Compound & Symmetry & Case & Method & Result \\
\hline
cubic Li$_3$NbTe$_4$ & P$\bar{4}$3m & - & r2SCAN+rVV10 & D$_{calc}$ 3.74 g cm⁻³; energy above the lowest-energy combination of other phases 125 meV per atom; cohesive energy (E$_{coh}$) 3.46 eV per atom \\
tetradymite-type Sb$_2$Te$_2$S & - & - & rVV10 & D$_{calc}$ 5.66 g cm⁻³; energy above the lowest-energy combination of other phases -6 meV per atom; N(E$_F$) 0.00 per eV per atom \\
cubic Nb$_3$Fe$_3$C & Fd$\bar{3}$m & - & r2SCAN meta-GGA & D$_{calc}$ 8.01 g cm⁻³; energy above the lowest-energy combination of other phases 3 meV per atom; cohesive energy (E$_{coh}$) 6.11 eV per atom; N(E$_F$) 0.50 per eV per atom \\
triclinic Mg$_2$Sb$_2$O$_7$ & P$\bar{1}$ & - & r2SCAN meta-GGA & D$_{calc}$ 5.41 g cm⁻³; energy above the lowest-energy combination of other phases 52 meV per atom; cohesive energy (E$_{coh}$) 4.67 eV per atom \\
monoclinic SrCrCoPdP$_3$ & Pc & - & r2SCAN meta-GGA & D$_{calc}$ 5.59 g cm⁻³; energy above the lowest-energy combination of other phases 94 meV per atom; cohesive energy (E$_{coh}$) 4.17 eV per atom; N(E$_F$) 0.38 per eV per atom \\
monoclinic Ni$_2$Au$_2$Se$_5$ & P2$_1$/c & - & r2SCAN+rVV10 & D$_{calc}$ 8.28 g cm⁻³; energy above the lowest-energy combination of other phases 38 meV per atom; cohesive energy (E$_{coh}$) 3.65 eV per atom; N(E$_F$) 0.28 per eV per atom \\
orthorhombic SnS$_3$ & P2$_1$2$_1$2 & - & r2SCAN+rVV10 & D$_{calc}$ 3.83 g cm⁻³; cohesive energy (E$_{coh}$) 3.31 eV per atom \\
trigonal TlGeSe$_3$ & P3$_1$ & - & r2SCAN meta-GGA & D$_{calc}$ 5.67 g cm⁻³; energy above the lowest-energy combination of other phases 32 meV per atom; cohesive energy (E$_{coh}$) 3.06 eV per atom \\
tetragonal Ti$_2$MnIn & P4/mmm & - & r2SCAN meta-GGA & D$_{calc}$ 6.56 g cm⁻³; energy above the lowest-energy combination of other phases -8 meV per atom; cohesive energy (E$_{coh}$) 3.95 eV per atom; N(E$_F$) 0.52 per eV per atom \\
orthorhombic Nb$_2$WCoB$_3$ & Cmcm & - & r2SCAN meta-GGA & D$_{calc}$ 10.12 g cm⁻³; energy above the lowest-energy combination of other phases 11 meV per atom; cohesive energy (E$_{coh}$) 6.94 eV per atom; N(E$_F$) 0.43 per eV per atom \\
monoclinic BiAsS$_3$ & P2$_1$ & - & r2SCAN+rVV10 & D$_{calc}$ 4.83 g cm⁻³; energy above the lowest-energy combination of other phases 38 meV per atom; cohesive energy (E$_{coh}$) 3.24 eV per atom \\
monoclinic ZnSnS & P2$_1$ & - & r2SCAN+rVV10 & D$_{calc}$ 4.91 g cm⁻³; energy above the lowest-energy combination of other phases 65 meV per atom; cohesive energy (E$_{coh}$) 3.33 eV per atom \\
tetragonal Fe$_6$CoPt$_2$ & I4/mmm & - & r2SCAN meta-GGA & D$_{calc}$ 11.41 g cm⁻³; energy above the lowest-energy combination of other phases 44 meV per atom; cohesive energy (E$_{coh}$) 5.08 eV per atom; N(E$_F$) 0.71 per eV per atom \\
Zr2RuO6 & Pc & - & r2SCAN meta-GGA & D$_{calc}$ 6.31 g cm⁻³; cohesive energy (E$_{coh}$) 6.70 eV per atom; N(E$_F$) 0.112 per eV per atom \\
MgFeSb4O12 & Cmmm & - & r2SCAN+U & D$_{calc}$ 6.18 g cm⁻³; energy above the lowest-energy combination of other phases 0 meV per atom \\
BaGa2TiO6 & R3m & - & r2SCAN meta-GGA & D$_{calc}$ 6.05 g cm⁻³; energy above the lowest-energy combination of other phases 26 meV per atom; cohesive energy (E$_{coh}$) 5.67 eV per atom \\
rhombohedral Pt$_3$Hg$_2$Se$_2$ & R$\bar{3}$m & - & r2SCAN meta-GGA & D$_{calc}$ 13.32 g cm⁻³; energy above the lowest-energy combination of other phases 70 meV per atom; cohesive energy (E$_{coh}$) 3.51 eV per atom; N(E$_F$) 0.32 per eV per atom \\
hexagonal ScBeCCl & P6$_3$mc & - & r2SCAN meta-GGA & D$_{calc}$ 3.13 g cm⁻³; cohesive energy (E$_{coh}$) 5.21 eV per atom \\
trigonal InZrSbO$_6$ & P$\bar{3}$1c & - & r2SCAN+rVV10 & D$_{calc}$ 6.43 g cm⁻³; energy above the lowest-energy combination of other phases 85 meV per atom; cohesive energy (E$_{coh}$) 5.54 eV per atom \\
Bi2Cu2O5 & Pcc2 & - & r2SCAN+rVV10 & D$_{calc}$ 8.58 g cm⁻³; energy above the lowest-energy combination of other phases 45 meV per atom; cohesive energy (E$_{coh}$) 4.15 eV per atom \\
monoclinic Er$_2$TiS$_5$ & C2/c & - & r2SCAN+rVV10 & D$_{calc}$ 5.70 g cm⁻³; energy above the lowest-energy combination of other phases 51 meV per atom \\
rhombohedral CsI$_2$Cl & R3m & - & r2SCAN meta-GGA & D$_{calc}$ 4.04 g cm⁻³; cohesive energy (E$_{coh}$) 2.23 eV per atom \\
trigonal Ga$_3$CrTe$_6$ & P$\bar{3}$1m & - & HSE06+D3 & D$_{calc}$ 6.00 g cm⁻³ \\
orthorhombic CaFeScO$_4$ & Pnma & - & r2SCAN+U & D$_{calc}$ 4.34 g cm⁻³; energy above the lowest-energy combination of other phases 13 meV per atom \\
monoclinic NiSe$_4$ & P2$_1$/c & - & r2SCAN+rVV10 & D$_{calc}$ 6.11 g cm⁻³; energy above the lowest-energy combination of other phases 112 meV per atom; cohesive energy (E$_{coh}$) 3.24 eV per atom; N(E$_F$) 0.48 per eV per atom \\
orthorhombic CuGa$_2$Si$_2$N$_5$ & Cmc2$_1$ & - & r2SCAN meta-GGA & D$_{calc}$ 5.25 g cm⁻³; energy above the lowest-energy combination of other phases 87 meV per atom; cohesive energy (E$_{coh}$) 5.06 eV per atom \\
Mg3Co4Ge3 & P4/mmm & - & r2SCAN meta-GGA & D$_{calc}$ 5.60 g cm⁻³; energy above the lowest-energy combination of other phases 198 meV per atom; cohesive energy (E$_{coh}$) 3.56 eV per atom; N(E$_F$) 0.33 per eV per atom \\
tetragonal LaMgNiN$_3$ & I4mm & - & r2SCAN meta-GGA & D$_{calc}$ 4.07 g cm⁻³; energy above the lowest-energy combination of other phases 138 meV per atom; cohesive energy (E$_{coh}$) 4.75 eV per atom; N(E$_F$) 0.29 per eV per atom \\
rhombohedral Co$_2$HfSnO$_6$ & R3 & - & r2SCAN+U+rVV10 & D$_{calc}$ 7.44 g cm⁻³; energy above the lowest-energy combination of other phases 79 meV per atom \\
monoclinic La$_2$MoO$_6$ & C2/c & no spin & r2SCAN meta-GGA & D$_{calc}$ 6.40 g cm⁻³; cohesive energy (E$_{coh}$) 6.36 eV per atom \\
monoclinic LaMgTiN$_3$ & C2/c & - & r2SCAN meta-GGA & D$_{calc}$ 5.45 g cm⁻³; energy above the lowest-energy combination of other phases 8 meV per atom; cohesive energy (E$_{coh}$) 5.66 eV per atom \\
triclinic Cu$_2$Zr$_6$O$_{13}$ & P$\bar{1}$ & no spin & r2SCAN meta-GGA & D$_{calc}$ 5.56 g cm⁻³; cohesive energy (E$_{coh}$) 6.94 eV per atom \\